Computed values

compound  symmetry  case  functional  result
Cl1 Th1  R-3m  -  DFT-r2SCAN  formation energy -1.40 eV per atom
Nb3TeI7  P3m1  -  r2SCAN with spin-orbit coupling  spin splitting at the conduction edge in r2SCAN 1 meV; spin splitting at the valence edge in r2SCAN 10 meV; linear coefficient of the conduction edge's spin splitting in r2SCAN 0.05 eV Å; linear coefficient of the valence edge's spin splitting in r2SCAN 0.13 eV Å; valley splitting of the valence edge in r2SCAN 0.000 meV
Ba2 Hf1 S2 Se2  I4/mmm  -  r2SCAN+rVV10  formation energy -2.22 eV per atom
SrCuGa  P-6m2  -  DFT-r2SCAN  density 5.16 g/cm³; energy above competing phases 57 meV/atom; cohesive energy 3.14 eV/atom; states at Fermi level 0.60 per eV per atom
Ge5 Rh9 Y4  R-3m  -  PBEsol, quasi-harmonic to first order  mean linear thermal expansion from 300 to 1000 K by PBEsol 9.8 10⁻⁶/K; mean linear thermal expansion at 300 K by PBEsol 9.4 10⁻⁶/K; mean Grüneisen parameter at 300 K by PBEsol 1.98; thermal pressure coefficient at 300 K by PBEsol 4.69 MPa/K
La1 Os1 Pt1 Si2  I-4m2  -  DFT-r2SCAN  resistivity at 300 K of a square wire 8 nm wide in r2SCAN 19.0 μΩ cm
RbZn4SbP2  R-3m  -  DFT-r2SCAN  density 4.84 g/cm³; energy above competing phases 45 meV/atom; cohesive energy 2.31 eV/atom; states at Fermi level 0.08 per eV per atom
C1 Hf3 N3 Zr1  Pm-3m  -  r2SCAN, for the best-conducting or the mean polarisation  energy of the lowest plasmon for the best-conducting or the mean polarisation 2.83 eV
Hg2 O4 W1  I222  -  DFT-HSE06  computed band gap 2.89 eV
Ba1 Be1 F4  I4<sub>1</sub>/a  -  DFT-r2SCAN  magnetic moment 0.00 μB per atom
Ag1 K2 P1 S4  I-4  gap: HSE06, wavelength: 1064, thickness: 500  an independent-particle absorption spectrum (r2SCAN, shifted to HSE06's gap)  computed height of the onset of absorption above the band gap 0.44 eV; spread of the onset of absorption between polarisations 0.02 eV; absorption coefficient at 1064 nm 0.00 per μm; limiting solar efficiency of a film 500 nm thick 0.4 %; refractive index at 1064 nm 2.10; birefringence at 1064 nm 0.107
Li4 N2 Sr1  I4<sub>1</sub>/amd  -  DFT-r2SCAN  magnetic moment 0.00 μB per atom
Cl3 Mg3 Sb1  Pm-3m  -  r2SCAN+rVV10  density 3.05 g/cm³; energy above competing phases 134 meV/atom; cohesive energy 3.22 eV/atom
Al1 La3 P1  Cmcm  -  DFT-r2SCAN  largest atomic moment 0.13 μB; magnetisation 0.08 T; size of the spin polarisation at Fermi level 45 %
Na2Ti2O5  C2/m  -  r2SCAN, at 0 K, by one route  spontaneous polarisation 0.0 μC/cm²
ordered Na<sub>0.5</sub>Li<sub>0.5</sub>In  F-43m  wavelength: 633, thickness: 10  PBE, from the optical spectrum  plasma energy of the free electrons 3.82 eV
ordered K<sub>0.5</sub>Na<sub>0.5</sub>AlSiO<sub>4</sub>  P1  -  DFT-r2SCAN  computed least direct gap 5.41 eV
ordered GeI<sub>1.5</sub>Br<sub>0.5</sub>  R-3m  -  r2SCAN+rVV10 with independent particles and r2SCAN+rVV10's gap  electronic permittivity by independent particles 7.77; spread of the onset of absorption between polarisations 0.26 eV
Li2TbTl  Fm-3m  temperature: 300  DFT-r2SCAN  Seebeck coefficient without doping at 300 K on which both models of scattering agree 0 μV/K
B2 Dy1 Os1  Pnma  -  DFT-r2SCAN  mean linear thermal expansion at 300 K in the full quasi-harmonic approximation by r2SCAN 6.8 10⁻⁶/K; share of the positive part of the expansion at 300 K that modes with a negative Grüneisen parameter cancel, by r2SCAN 0.0 %
K1 O2 Y1  P6<sub>3</sub>/mmc  carriers: electrons  a calculation of masses (PBEsol's bands fitted to HSE06's, without spin-orbit coupling)  least vertical distance from the electrons' band to the next, near its edge, in HSE06 0.67 eV
Cu1 Ge1 In1 Se4  I-4  -  DFT-r2SCAN  electronic permittivity by r2SCAN 9.11
Al1 F7 Si1  Imma  -  DFT-HSE06  computed least direct gap 10.05 eV
Li2Si4O9  R-3  -  r2SCAN+rVV10  static dielectric constant 4.3